[a mean-field microkinetic model on optB88-vdW//rev-vdW-DF2 (worse than guessing on published processes)] two-step (AB) thermal ALD of W on single-crystal W(110), A = W(CH₃)₆, B = H₂O, doses: 10 Pa for 2 s then 100 Pa for 10 s, with 5 s purges (remark: this model missed its lab check; the model has no sink for the precursor's carbon, so any that stays limits growth; saturation is unsure, as dense layers rebuild the surface; no growth of W, with solid C favoured; that may be false, as this functional puts deposition too far uphill): net W growth per cycle (100 °C) = 0.00 atoms/nm², net W growth per cycle (200 °C) = 0.00 atoms/nm²